compound	symmetry	theory	average volume per atom [Å^3/atom]
AsGa2In2P3	No. 115	DFT (PBEsol)	23